Calculated properties

According to r2SCAN+rVV10//rev-vdW-DF2, Ti(cyclo[CCHCHCHCH])Cl3* → TiCl3* + cyclo[CCHCHCHCH]* on Al-terminated Al3Ti(110) (remark: this method puts whole depositions too far uphill; may include the slab's own magnetism) has a reaction energy E_rxn, non-interacting separate adsorbates of 0.55 eV.
According to optB88-vdW//r2SCAN+rVV10, the reaction [C4H7O]* + MoO2Cl2 → Cl* + [C4H7O]MoO2Cl* at a full inhibitor layer of butanal (bound by butanal → C4H7O* + ½ H2; 5.6 per nm²) on bare TiN(100) (1.78 nm² cell) (remark: not checked against measurements) has a final-state energy with products adsorbed, relative to reactants at infinite separation of -1.39 eV.
At the optB88-vdW//r2SCAN+rVV10 level, the reaction [C2H3O2]* + Ru(cymene)(chd) → [C2H3O2]Ru(cymene)* + chd (Ru(cymene)(chd) = (1,3-cyclohexadiene)(p-cymene)ruthenium) at a full inhibitor layer of acetic acid (bound by AcOH + OH* → C2H3O2* + H2O; 0.7 per nm²) on model SiOCH: methylated a-SiO2, 2.8 Si-CH3 nm⁻², 1.4 OH nm⁻² (1.45 nm² cell) (remark: not checked against measurements; one patch of a glass that a learned potential made; the slab may have a lower form) shows an overall energy change of reaction from isolated reactants to isolated products of 1.80 eV.
According to RPBE//rev-vdW-DF2, the surface reaction CH3C_ads → CH3_ads + C_ads at the Si-terminated (10-12) surface of NbSi2 (remark: not checked against measurements) has a reaction energy E_rxn, non-interacting separate adsorbates of 0.46 eV.
According to rev-vdW-DF2, the bond scission of adsorbed PFO that gives PO* and F* on rhodium (111) (remark: not checked against measurements) has a reaction energy E_rxn, non-interacting separate adsorbates of 0.38 eV.
According to rev-vdW-DF2//r2SCAN+rVV10, the reaction Hacac → acac* + H* (by O-H scission, opening one of the surface's Si-Si bonds; Hacac = acetylacetone (enol)) on H/Si(100)-(2×1) at one H per dimer atom (1.18 nm² cell) (remark: not checked against measurements) has an adsorbed-product state energy with respect to the isolated reactants (with annealing of the surface) of -0.51 eV.
At the rev-vdW-DF2 level, the elementary step *BO → *B + *O on the Al/Sc-terminated (111) surface of Al3Sc (remark: not checked against measurements; the surface itself rearranges; an adsorbed atom has sunk below the surface) shows a reaction energy E_rxn, non-interacting separate adsorbates of -0.87 eV.
At the rev-vdW-DF2//r2SCAN+rVV10 level, the reaction RuO4 → RuO3* + O* at a full inhibitor layer of HCOOH (bound by HCOOH → CHO2* + ½ H2; 7.6 per nm²), less one molecule per cell, on bare Ru(0001) surface (1.57 nm² cell) (remark: not checked against measurements; the inhibitors move aside, over an unknown barrier) shows a final-state energy with products adsorbed, relative to reactants at infinite separation of -1.65 eV.
At the rev-vdW-DF2//r2SCAN+rVV10 level, the reaction SiCl4 → SiCl3* + Cl* on bare Si0.5Ge0.5(100), with buckled dimers (p(2×2)) (1.22 nm² cell) (remark: not checked against measurements; one random arrangement of the alloy) shows a final-state energy with products adsorbed, relative to reactants at infinite separation of -1.75 eV.
At the rev-vdW-DF2 level, the reaction NO* → N* + O* on Al-terminated θ-CuAl2(001) (remark: not checked against measurements) shows a reaction energy E_rxn, non-interacting separate adsorbates of -3.63 eV.
At the r2SCAN+rVV10//rev-vdW-DF2 level, the reaction MoCpN(CO)2* → MoCp(CO)2* + N* on Mo(110) (remark: this method puts whole depositions too far uphill) shows a reaction energy E_rxn, non-interacting separate adsorbates of 0.23 eV.
At the optB88-vdW//rev-vdW-DF2 level, the NH2 + O → NH + OH reaction with all species adsorbed on Pt(111) (remark: not checked against measurements) shows a reaction energy E_rxn, non-interacting separate adsorbates of -0.05 eV.